Compound & Symmetry & Case & Method & Remark & Result \\
\hline
reactant complex of the gas-phase protolysis MoO2(acac)2 + HN(CH3)2 → MoO2(N(CH3)2)(acac) + Hacac & - & singlet; Hacac: acetylacetone (enol), acac: acetylacetonate & ωB97X-D3(BJ) & - & interatomic distance R(Mo-O) for the bond cleaved during the reaction 1.94 Å; Mayer bond order of the reaction's scissile Mo–O bond 0.76; interatomic distance R(H-N) for the bond cleaved during the reaction 1.03 Å; Mayer bond order of the reaction's scissile H–N bond 0.91; Mo-N internuclear distance for the bond formed in going from reactants to products 2.36 Å; Mayer bond order of the Mo–N bond formed in the reaction 0.39 \\
monoclinic HfO$_{2}$(001) hydroxylated to 7.6 bridged OH groups/nm² & - & F atom (bonded to Hf of the surface; F-surface Hf 1.99 Å) of reacted NF3 (split into NO (with O from the slab, on O) and 3 × F (on Hf)), θ = 0.95 nm⁻² & r2SCAN+rVV10 & other products may be lower & height along the surface normal, measured from the adsorbate-free slab's topmost heavy atom 0.7 Å \\
β-Si3N4(0001) with 6.0 NH2 and 6.0 NH per nm² & - & reaction N-H* + VCl4 → N-VCl3* + HCl (first ligand exchange), 1.50 nm² cell & transition-state theory on HSE06-D3(BJ)//r2SCAN+rVV10 with a ωB97M-V cluster correction & r2SCAN+rVV10 missed its lab check on barriers; a lower path may exist & log10 k$_{ads}$→TS (k in s⁻¹) at 400 °C 6.1 \\
dissociation of adsorbed HCOOH to adsorbed HCO and OH on the Mo(110) surface with CH$_{2}$CHCH$_{2}$ preadsorbed at a coverage of 2.7 nm⁻² & - & periodic surface cell of 1.12 square nanometres & rev-vdW-DF2 & - & zero-point vibrational energy correction to the forward reaction barrier -0.07 eV \\
Ru Σ7 (0001) twist GB (hcp) with F & - & area per solute atom of 1.33 nm² & DFT (r2SCAN) & not checked against measurements & surface segregation energy from a substitutional site in bulk Ru, solute left at its as-cleaved site (negative if bound) -3.77 eV \\
a-InGaZnO (In:Ga:Zn = 5:1:6) & - & In atom (bonded to 5 O; 2.94 Å from the defect) at an O vacancy holding two H (charge +2; as one H on metal and a hydroxyl; the missing O was bonded to 2 In and 1 Ga; nearest metals Ga at 1.8 Å, In at 2.3 Å, In at 2.4 Å, Zn at 3.4 Å and Zn at 3.7 Å) & DFT (r2SCAN) & such values missed their lab check, which had only other elements; a learned potential made the glass & ¹¹⁵In nuclear quadrupole coupling constant (C_Q) 172 MHz; asymmetry η$_{Q}$ of the quadrupole coupling tensor 0.58 \\
Si$_{3}$N$_{4}$ on polar-face GaN & - & Si atom (bonded to 3 N at 1.75 to 1.83 Å and 1 Si at 2.57 Å; 1.3 Å from the defect's centre; 3.3 Å into the amorphous Si3N4 from the interface at the N face (000-1) of GaN) at an N vacancy (charge +1; 4.0 Å into the amorphous Si3N4 from the interface at the N face (000-1) of GaN) in a stack & HSE06 ΔSCF & atoms' shifts narrowly missed their lab check; one small model of the interface; the frozen core made Si's shifts 12% too large in test molecules & Si 2p CLS vs. mean BE inside defect-free a-Si$_{3}$N$_{4}$ -0.45 eV \\
a-InGaZnO (In:Ga:Zn = 1:2:1) & - & Ga atom (bonded to 4 O; 3.46 Å from the defect) at an O vacancy holding one H (charge +1; as H on metal; the missing O was bonded to 1 In and 2 Ga; nearest metals Ga at 1.9 Å, In at 2.1 Å, Ga at 2.4 Å, Zn at 2.8 Å and In at 3.6 Å) & DFT (r2SCAN) & such values missed their lab check; a learned potential made the glass & nuclear quadrupole coupling constant C_Q of ⁷¹Ga 21.0 MHz; asymmetry η$_{Q}$ of the quadrupole coupling tensor 0.58 \\
interstitial Be atom in organosilicate glass (SiCOH) with 25% CH$_{2}$ bridges & - & total cell charge 0, mean over cells of the lowest-energy site & DFT (r2SCAN) & this method missed its lab check; the glass is a bond-switching model & d$_{NN}$ of Be 1.37 Å \\
a-InGaZnO (In:Ga:Zn = 3:1:2) & - & Ga atom (bonded to 4 O; 3.65 Å from the defect) at an O vacancy holding two H (charge 0; as two H on metals; the missing O was bonded to 1 In and 2 Zn; nearest metals Zn at 2.0 Å, In at 2.0 Å, Zn at 2.3 Å, In at 3.2 Å and Ga at 3.5 Å) & HSE06 on r2SCAN geometries & such values missed their lab check; a learned potential made the glass & nuclear quadrupole coupling constant C_Q of ⁷¹Ga 13.9 MHz \\
S substituting for Ni at the coincidence interface of Si-terminated NiSi2(111) with Ta-terminated WC-type TaN(0001) & - & one solute atom per 0.88 nm², matched at 7:12 surface cells, rotated by 10.9°, TaN strained by -1% and -1% & RPBE & the same calculation in r2SCAN missed its lab check; an idealized interface, with no sites tried inside the TaN; the conductor would break within itself first & Rice-Wang change in work of separation per solute atom, solute on the NiSi$_{2}$ fracture surface (negative if embrittling) -1.05 eV \\
N2O adsorbed on Rh(111) precovered with 1.9 (MeCp) per nm² & - & 1.57 nm² cell & r2SCAN+rVV10//rev-vdW-DF2 & the same calculation in rev-vdW-DF2 missed its lab check on clean surfaces; the slab's lower magnetic state isn't used; the clean surface's cell may differ in width & shift in adsorption energy vs. the clean surface (positive if weaker) -0.22 eV \\
wurtzite AlN & P63mc & W on Al's site, charge +2, 1 unpaired electron, no free-carrier scattering, 1e20 defects/cm³, averaged over directions & r2SCAN + T-matrix and Boltzmann transport & this method missed its lab check on dopants that give free carriers; leaves out scattering by the defect's spin or reorientation; the force constants are rough & lattice thermal conductivity κ$_{L}$ at 300 K in the mass-only approximation for defect scattering 122 W/m-K \\
niobium diboride (NbB$_{2}$) & #191 & Sb hopping between interstitial positions & DFT (r2SCAN) & not checked against measurements; the ideal crystal is unstable in this method & migration barrier within the (001) plane 1.98 eV; upper limit on the migration energy for diffusion in all three dimensions 4.49 eV; highest saddle-point energy along the Sb diffusion path relative to bulk Sb 15.81 eV; energy cost of the true interstitial over the most stable form, where it replaces a host atom on its site 0.35 eV; E$_{m}$ for the direct interstitial mechanism, solute never residing on a host site 4.35 eV \\
divanadium nitride (V$_{2}$N) & #162 & Hf$_\text{V}$ defect, chemical-potential range limited by precipitation of the pure elements or by vacancies forming spontaneously, without other compounds as competing phases & RPBE on r2SCAN geometries & not checked against measurements & Hf impurity formation energy in the V-rich limit, referenced to bulk Hf 0.38 eV; Hf impurity formation energy in the N-rich limit, referenced to bulk Hf -0.90 eV \\
c-boron nitride & - & nearest-neighbor Si$_\text{B}$–Si$_\text{B}$ pair, charge +1, spin 1/2, about C2v symmetry, nucleus: N with 4 B at 1.57 to 1.58 Å, 2.93 Å from the atom with the most spin & r2SCAN on HSE06 geometries & - & e²Qq/h (¹⁴N) 0.43 MHz; local spin population from Voronoi analysis 0.018 electrons \\